First-principles data

TaVRhPt (Pmmm)
functional: r2SCAN
field gradient Vzz (Ta): -4.27 ×10²¹ V/m²
field gradient's asymmetry (Ta): 0.53
quadrupole coupling size (Ta): 327 MHz
highest NQR line (Ta): 68.0 MHz
field gradient's asymmetry (V): 0.12

CaSc2TiO6 (R3), Zr on Sc's site, site 3a at 0 0 0.22
functional: DD-RSH-CAM
remark: further charges may be stable
transition level below conduction band (+1/0): 1.92 eV

Ba2TaO4 (C2/m)
functional: r²SCAN+rVV10
formation energy: -3.06 eV per atom

Ca5P3F (P6_3/mcm, no. 193)
functional: HSE06 with spin–orbit coupling
undoped Seebeck coefficient (900 K): 538 μV/K

Ag2ZnSnTeS3 (Cm)
functional: r²SCAN+rVV10
rms displacement at 298 K (Ag, a): 0.186 Å
rms displacement at 298 K (Ag, b): 0.202 Å
rms displacement at 298 K (Ag, c): 0.161 Å
rms displacement at 298 K (Zn, a): 0.132 Å
rms displacement at 298 K (Zn, b): 0.127 Å
rms displacement at 298 K (Zn, c): 0.137 Å

Sr3Te2S (P-3m1, no. 164)
functional: HSE06 with spin–orbit coupling
undoped Seebeck coefficient with scattering by density of states (900 K): -48 μV/K

CoMnP2O7 (P1, no. 1)
functional: r²SCAN+U
rms displacement along one axis at 0 K (Co): 0.042 Å
rms displacement along one axis at 0 K (Mn): 0.047 Å
rms displacement along one axis at 0 K (P): 0.039 Å
rms displacement along one axis at 0 K (O): 0.059 Å

V2CrMn (Fm-3m, no. 225)
functional: r2SCAN
bulk over shear modulus: 1.99
transverse sound speed: 2.96 km/s
mean sound speed: 3.30 km/s
Debye temperature: 422 K